Within r2SCAN meta-GGA, ordered Ga0.2Al0.8As0.8Sb0.2 (space group No. 5) is found to have a cell parameter a of 5.775 Å, a unit-cell parameter b of 28.82 Å, a c of 4.084 Å, a density of 4.138 g/cm3, an average nearest-neighbor distance ⟨dNN⟩ of 2.485 Å and a mean separation ⟨d⟩ between gallium and its 4 closest neighbors of 2.539 Å.
Within r2SCAN meta-GGA, Sc3ZnAl3Si2 (space group P-62m) is found to have a cell parameter a of 6.727 Å and a c of 3.933 Å.